First-principles data

* orthorhombic KCNS(010) surface, 9.9 Å slab: r²SCAN mean nearest-neighbor separation 1.706 Å, film thickness measured between the outermost atomic centers 8.804 Å, separation of the closest pair of atoms 1.180 Å
* ScHfTi2Sb2(100) surface (space group I4mm), 9.9 Å slab: r²SCAN mean nearest-neighbor separation 2.828 Å, film thickness measured between the outermost atomic centers 8.264 Å, separation of the closest pair of atoms 2.737 Å
* MgHfAs2 (space group R-3m), (11-20) surface, 7.6 Å film: r²SCAN mean nearest-neighbor separation 2.615 Å, film thickness measured between the outermost atomic centers 6.236 Å, separation of the closest pair of atoms 2.558 Å
* VMo(110) surface (space group Pm-3m), 12.9 Å slab: r²SCAN mean nearest-neighbor separation 2.606 Å, film thickness measured between the outermost atomic centers 10.78 Å, separation of the closest pair of atoms 2.552 Å
* LaYbO3(100) surface (space group Pnma), 6.0 Å slab: r²SCAN mean nearest-neighbor separation 2.180 Å, film thickness measured between the outermost atomic centers 4.725 Å, separation of the closest pair of atoms 2.113 Å
* ScCoC2(100) surface (space group P4/nmm), 11.6 Å slab: r²SCAN mean nearest-neighbor separation 1.744 Å, film thickness measured between the outermost atomic centers 10.07 Å, separation of the closest pair of atoms 1.335 Å
* gamma-LiFeO2(001) surface (space group I41/amd), 6.1 Å slab: r²SCAN mean nearest-neighbor separation 2.011 Å, film thickness measured between the outermost atomic centers 4.510 Å, separation of the closest pair of atoms 1.955 Å
* Zn2Ga2Al3(100) surface (space group C2/m), 17.1 Å slab: r²SCAN mean nearest-neighbor separation 2.694 Å, film thickness measured between the outermost atomic centers 16.34 Å, separation of the closest pair of atoms 2.659 Å
* TiZn3(0001) surface (space group P63/mmc), 10.7 Å slab: r²SCAN mean nearest-neighbor separation 2.641 Å, film thickness measured between the outermost atomic centers 8.697 Å, separation of the closest pair of atoms 2.628 Å
* In3BiSe(100) surface (space group P21/m), 13.0 Å slab: GGA-PBEsol mean nearest-neighbor separation 2.889 Å, film thickness measured between the outermost atomic centers 12.99 Å, separation of the closest pair of atoms 2.674 Å
* CdS(010) surface (space group Pmmn), 12.7 Å slab: HSE mean nearest-neighbor separation 2.518 Å, film thickness measured between the outermost atomic centers 10.65 Å, separation of the closest pair of atoms 2.468 Å
* ordered Sr0.375Ca0.625(11-20) surface (space group R-3m), 4.0 Å slab: r²SCAN mean nearest-neighbor separation 3.889 Å, film thickness measured between the outermost atomic centers 2.806 Å, separation of the closest pair of atoms 3.703 Å
* Sc2PtPdGa4, (010) film, about 8 Å thick (on the ordered crystal's own axes), with Sn for the outermost Ga: GGA-PBEsol mean nearest-neighbor separation 2.579 Å, thickness excluding van der Waals radii 7.297 Å, nearest-neighbor distance between a substituted site and the rest of the film 2.596 Å
* Cu2Sn3, thin (0001)-oriented layer, ca. 13 Å thick, outermost tin exchanged for indium: GGA-PBEsol mean nearest-neighbor separation 2.613 Å, thickness excluding van der Waals radii 10.73 Å, nearest-neighbor distance between a substituted site and the rest of the film 2.685 Å
* LiAuC2(11-20) surface (space group P-6m2), 9.4 Å slab: HSE mean nearest-neighbor separation 1.671 Å, film thickness measured between the outermost atomic centers 7.842 Å, separation of the closest pair of atoms 1.235 Å
* Zr3Al2O(001) surface (space group P4132), 7.3 Å slab: r²SCAN mean nearest-neighbor separation 2.337 Å, film thickness measured between the outermost atomic centers 6.451 Å, separation of the closest pair of atoms 2.062 Å
* La5PSe4 (space group I4/mmm), (100) surface, 8.5 Å film: r²SCAN mean nearest-neighbor separation 2.962 Å, film thickness measured between the outermost atomic centers 6.688 Å, separation of the closest pair of atoms 2.828 Å
* Y4BiTe3 (space group I4/mmm), (100) surface, 9.2 Å film: r²SCAN mean nearest-neighbor separation 3.005 Å, film thickness measured between the outermost atomic centers 6.783 Å, separation of the closest pair of atoms 2.899 Å
* Na2ThAg2Se4(001) surface (space group C2/m), 13.9 Å slab: HSE mean nearest-neighbor separation 2.768 Å, film thickness measured between the outermost atomic centers 11.81 Å, separation of the closest pair of atoms 2.604 Å
* BaMg, thin (101)-oriented layer, ca. 12 Å thick, outermost barium exchanged for calcium: GGA-PBEsol mean nearest-neighbor separation 3.419 Å, thickness excluding van der Waals radii 8.522 Å, nearest-neighbor distance between a substituted site and the rest of the film 3.323 Å
* Ca5PdAg4(101) surface (space group P4/mmm), 10.6 Å slab: r²SCAN mean nearest-neighbor separation 3.012 Å, film thickness measured between the outermost atomic centers 10.19 Å, separation of the closest pair of atoms 2.817 Å
* HgAsP (space group R3m), (11-20) surface, 8.7 Å film: GGA-PBEsol mean nearest-neighbor separation 2.474 Å, film thickness measured between the outermost atomic centers 7.382 Å, separation of the closest pair of atoms 2.278 Å
* L12 Fe3Ni (space group Pm-3m), (111) surface, 6.0 Å film: GGA-PBEsol mean nearest-neighbor separation 2.467 Å, film thickness measured between the outermost atomic centers 4.183 Å, separation of the closest pair of atoms 2.458 Å
* BaPd2GeAs(100) surface (space group I4/mmm), 4.4 Å slab: r²SCAN mean nearest-neighbor separation 2.679 Å, film thickness measured between the outermost atomic centers 2.795 Å, separation of the closest pair of atoms 2.463 Å
* AgAuS2(010) surface (space group C2/m), 5.4 Å slab: r²SCAN mean nearest-neighbor separation 2.365 Å, film thickness measured between the outermost atomic centers 3.306 Å, separation of the closest pair of atoms 2.351 Å
* Ag3Sn(0001) surface (space group P63/mmc), 7.1 Å slab: r²SCAN mean nearest-neighbor separation 2.965 Å, film thickness measured between the outermost atomic centers 4.990 Å, separation of the closest pair of atoms 2.954 Å
* Al2MoO6(001) surface (space group P42/mnm), 12.9 Å slab: HSE mean nearest-neighbor separation 1.842 Å, film thickness measured between the outermost atomic centers 11.35 Å, separation of the closest pair of atoms 1.737 Å
* RbNaTeBr6(11-20) surface (space group P312), 11.0 Å slab: GGA-PBEsol mean nearest-neighbor separation 2.753 Å, film thickness measured between the outermost atomic centers 10.56 Å, separation of the closest pair of atoms 2.542 Å
* SrSnF6(001) surface (space group Fm-3m), 4.4 Å slab: HSE mean nearest-neighbor separation 2.021 Å, film thickness measured between the outermost atomic centers 3.817 Å, separation of the closest pair of atoms 1.909 Å
* AuBi2Te (space group R-3m), (11-20) surface, 8.3 Å film: r²SCAN mean nearest-neighbor separation 2.896 Å, film thickness measured between the outermost atomic centers 6.598 Å, separation of the closest pair of atoms 2.821 Å
* MgLa2NbO6(11-20) surface (space group R-3), 5.7 Å slab: r²SCAN mean nearest-neighbor separation 2.029 Å, film thickness measured between the outermost atomic centers 4.905 Å, separation of the closest pair of atoms 1.884 Å
* NbMnFeAl(110) surface (space group F-43m), 10.4 Å slab: GGA-PBEsol mean nearest-neighbor separation 2.500 Å, film thickness measured between the outermost atomic centers 8.504 Å, separation of the closest pair of atoms 2.444 Å